HgCN5H2 (P2_1/c)
functional: r²SCAN+rVV10
formation energy: 0.11 eV/atom